{"compound": "trigonal Ta2SSe3", "space_group": "P3m1", "method": "r2SCAN meta-GGA", "density of states N(E) averaged over approximately EF ± 0.2 eV [states/eV per atom]": 0.734}
{"compound": "VNbCP", "space_group": "P-6m2", "system": "-0.8% biaxial strain in the (10-10) plane", "method": "GGA-PBE", "density of states N(E) averaged over approximately EF ± 0.2 eV [states/eV per atom]": 0.387, "strain energy [meV atom⁻¹]": 2.139, "mean biaxial stress (tension positive) [GPa]": -3.562}
{"compound": "monoclinic HfZr3C2N2", "space_group": "Cm", "system": "-1.5% biaxial strain in the (001) plane", "method": "DFT-LDA", "remark": "doubtful: the k-mesh, or the interpolation on it, may be too coarse", "density of states N(E) averaged over approximately EF ± 0.2 eV [states/eV per atom]": 0.248}
{"compound": "NiAg3", "space_group": "P4/mmm", "system": "-1.5% uniaxial strain along [110]", "method": "LAK", "remark": "doubtful", "density of states N(E) averaged over approximately EF ± 0.2 eV [states/eV per atom]": 0.492}
{"compound": "trigonal Ni2CoAl", "space_group": "P3m1", "system": "at 2.5 GPa", "method": "GGA-PBEsol", "density of states N(E) averaged over approximately EF ± 0.2 eV [states/eV per atom]": 1.106, "Fermi-surface average of vF [10⁵ m/s]": 2.217, "spin polarization near the Fermi level [%]": -46.36, "highest spin magnetic moment among all atomic sites [Bohr magnetons]": 1.346}
{"compound": "tetragonal InPbS2", "space_group": "P4/mmm", "method": "DFT-LDA", "density of states N(E) averaged over approximately EF ± 0.2 eV [states/eV per atom]": 0.295, "Fermi-surface average of vF [10⁵ m/s]": 6.189}
{"compound": "TaAl3", "space_group": "Pm-3m", "system": "on the lattice of TaIr3", "method": "GGA-PBE", "density of states N(E) averaged over approximately EF ± 0.2 eV [states/eV per atom]": 0.514, "Fermi-surface average of vF [10⁵ m/s]": 5.873}
{"compound": "orthorhombic AlCoPtNi", "space_group": "Pmmm", "system": "+1% uniaxial strain along [001]", "method": "GGA-PBEsol", "density of states N(E) averaged over approximately EF ± 0.2 eV [states/eV per atom]": 1.028, "Fermi-surface average of vF [10⁵ m/s]": 2.301, "spin polarization near the Fermi level [%]": -62.92, "highest spin magnetic moment among all atomic sites [Bohr magnetons]": 1.270, "strain energy [meV atom⁻¹]": 0.491, "uniaxial stress (+ tensile, − compressive) [GPa]": 1.272}
{"compound": "Ge3S2Te3Se", "system": "free-standing 2D crystal", "method": "PW91", "density of states N(E) averaged over approximately EF ± 0.2 eV [states/eV per atom]": 0.468}
{"compound": "B2 MgAu", "space_group": "Pm-3m", "system": "at 4 GPa", "method": "GGA-PBE", "density of states N(E) averaged over approximately EF ± 0.2 eV [states/eV per atom]": 0.270, "Fermi-surface average of vF [10⁵ m/s]": 13.06}
{"compound": "palladium", "method": "PW91", "density of states N(E) averaged over approximately EF ± 0.2 eV [states/eV per atom]": 2.232, "Fermi-surface average of vF [10⁵ m/s]": 2.732}
{"compound": "hexagonal NaPt3Al", "space_group": "P6/mmm", "system": "-2% uniaxial strain along [0001]", "method": "GGA-PBE", "remark": "doubtful", "density of states N(E) averaged over approximately EF ± 0.2 eV [states/eV per atom]": 0.323}
{"compound": "hexagonal Ta2NbN3", "space_group": "P-62m", "method": "GGA-PBEsol", "density of states N(E) averaged over approximately EF ± 0.2 eV [states/eV per atom]": 0.126}
{"compound": "B11 TiAg", "space_group": "P4/nmm", "system": "at 1.5 GPa", "method": "r2SCAN meta-GGA", "remark": "doubtful", "density of states N(E) averaged over approximately EF ± 0.2 eV [states/eV per atom]": 0.395, "Fermi-surface average of vF [10⁵ m/s]": 4.326}
{"compound": "rhombohedral Mn2NiCu", "space_group": "R3m", "system": "+3.6% shear strain between [0001] and [11-20]", "method": "GGA-PBEsol", "density of states N(E) averaged over approximately EF ± 0.2 eV [states/eV per atom]": 1.230, "Fermi-surface average of vF [10⁵ m/s]": 2.433, "strain energy [meV atom⁻¹]": 3.518, "shear stress [GPa]": 2.946}
{"compound": "rock-salt AgF", "space_group": "Fm-3m", "method": "PBE+SOC", "remark": "doubtful", "density of states N(E) averaged over approximately EF ± 0.2 eV [states/eV per atom]": 0.191}
{"compound": "monoclinic SiSn", "space_group": "Cm", "system": "+1.5% uniaxial strain along [010]", "method": "DFT-LDA", "density of states N(E) averaged over approximately EF ± 0.2 eV [states/eV per atom]": 0.068, "strain energy [meV atom⁻¹]": 1.770, "uniaxial stress (+ tensile, − compressive) [GPa]": 1.413}
{"compound": "cubic TiCo", "space_group": "Pm-3m", "method": "r2SCAN meta-GGA", "density of states N(E) averaged over approximately EF ± 0.2 eV [states/eV per atom]": 0.616, "Fermi-surface average of vF [10⁵ m/s]": 4.107, "spin polarization near the Fermi level [%]": 65.82, "highest spin magnetic moment among all atomic sites [Bohr magnetons]": 1.379}
{"compound": "tetragonal SnZnSe2", "space_group": "P4/mmm", "method": "GGA-PBE", "density of states N(E) averaged over approximately EF ± 0.2 eV [states/eV per atom]": 0.483, "Fermi-surface average of vF [10⁵ m/s]": 5.563}
{"compound": "NbP", "space_group": "P-6m2", "system": "on the lattice of WP", "method": "WC", "density of states N(E) averaged over approximately EF ± 0.2 eV [states/eV per atom]": 0.284, "Fermi-surface average of vF [10⁵ m/s]": 3.599}
{"compound": "monoclinic IrCu2Al6", "space_group": "P2/m", "method": "MS2", "density of states N(E) averaged over approximately EF ± 0.2 eV [states/eV per atom]": 0.327}
{"compound": "monoclinic HfPtSe2Te2", "space_group": "P2/m", "system": "at 1.5 GPa", "method": "GGA-PBEsol", "remark": "doubtful", "density of states N(E) averaged over approximately EF ± 0.2 eV [states/eV per atom]": 0.319}
{"compound": "white tin (tin)", "method": "LAK", "density of states N(E) averaged over approximately EF ± 0.2 eV [states/eV per atom]": 0.474, "Fermi-surface average of vF [10⁵ m/s]": 12.76, "isotropically averaged Drude plasma energy [eV]": 8.623, "intraband plasma energy for polarisation parallel to the basal plane [eV]": 8.916, "ħω_p,c [eV]": 8.004, "direction-averaged ρλ [10⁻¹⁶ Ω m²]": 9.132}
{"compound": "NiAs-type MoN", "space_group": "P63/mmc", "system": "+1.6% biaxial strain in the (11-20) plane", "method": "MS2", "density of states N(E) averaged over approximately EF ± 0.2 eV [states/eV per atom]": 0.476, "Fermi-surface average of vF [10⁵ m/s]": 6.899}